{"formula": "hydroxylated anatase TiO2(001) surface (4.7 terminal OH/nm²)", "case": "Ti atom (in F3Ti; bonded to 3 F, and to 2 O of the surface) of the adsorbed product of the step O-H* + TiF4 → O-TiF3* + HF, adsorbed at an areal density of 0.78/nm²", "xc": "HSE06 ΔSCF on r2SCAN+rVV10 geometries", "remark": "its lab check passed, but had no case like this; the real surface's full reconstruction is left out; the product may have lower forms; less sure, as electrons probably drifted into a level that the hole pulls down; less sure for a transition metal in a compound", "Ti 2p3/2 binding energy shift relative to the substrate peak [eV]": 0.60}
{"formula": "clean TiN(100)", "case": "surface Ti atom (bonded to 5 N, and to 2 C of the adsorbate; 0.3 Å above the adsorbate-free surface's top heavy atom) beside intact adsorbed RuCpEt(CO)2, adsorbed at an areal density of 0.86/nm²", "xc": "RPBE ΔSCF on r2SCAN+rVV10 geometries", "remark": "its lab check passed, but had no case like this", "Ti 2p3/2 binding energy shift relative to the substrate peak [eV]": 0.14}
{"formula": "bare C54-TiSi2(001)", "case": "surface Ti atom (bonded to 7 Si, and to O of the adsorbate; 0.1 Å above the adsorbate-free surface's top heavy atom) beside intact adsorbed SiMe3(OMe), coverage 0.64 per nm²", "xc": "PBEsol ΔSCF on r2SCAN+rVV10 geometries", "remark": "its lab check passed, but had no case like this; the thin slab distorts; the surface is metastable, as it has a lower form; at best metastable, as a reacted form is lower; a bond of the surface opens", "Ti 2p3/2 binding energy shift relative to the substrate peak [eV]": 0.69}
{"formula": "a-HfO2 functionalized with OH at 6.7 groups/nm²", "case": "Ti atom (bonded to 4 O, and to 2 O of the surface) of intact adsorbed Ti(OMe)4, adsorbed at an areal density of 0.84/nm²", "xc": "PBEsol ΔSCF on r2SCAN+rVV10 geometries", "remark": "not checked against measurements; one small patch, and a learned potential made the glass; a bond of the surface opens; less sure, as electrons probably drifted into a level that the hole pulls down; less sure for a transition metal in a compound", "core-level Ti 2p3/2 binding-energy shift (relative to Ti bonded to 4 O in gaseous Ti(OMe)4) [eV]": -0.41}
{"formula": "germanium (100) surface (2×1) whose dimers each carry one hydrogen atom and one OH group, with all the groups on the same side of the row", "case": "Ti atom (in C9H21O3Ti; bonded to 3 O, and to O of the surface) of the adsorbed product of the step O-H* + Ti(OiPr)4 → O-Ti(OiPr)3* + iPrOH, adsorbed at an areal density of 0.78/nm²", "xc": "HSE06 ΔSCF on r2SCAN+rVV10 geometries", "remark": "not checked against measurements; the product may have lower forms; less sure, as electrons probably drifted into a level that the hole pulls down; less sure for a transition metal in a compound", "core-level Ti 2p3/2 binding-energy shift (relative to Ti bonded to 4 O in gaseous Ti(OiPr)4) [eV]": -0.80}